Calculated properties

Within HSEsol, the (010) surface of Ti3Ru3Ni2Al2 in Amm2 (8.3 Å film) is found to have a density of states within about 0.2 eV of the Fermi level of 0.480 states/eV per atom.
Within HSE06 hybrid DFT, In7Pd2Sc(100) in I4/mmm (t_film = 4.5 Å) is found to have a work function of 4.22 eV.
Within DFT-LDA, a neutral missing hafnium atom (site 2 of 3) in Ga6Hf5 in Cmmm (periodic cell with 44 atoms) is found to have a density of states within about 0.4 eV of the Fermi level of 0.520 states/eV per atom.
Neutral magnesium on the yttrium site in SnYMg2N in P4/mmm (periodic cell with 30 atoms) was studied in DFT (PBEsol), where its density of states within about 0.4 eV of the Fermi level equals 0.124 states/eV per atom.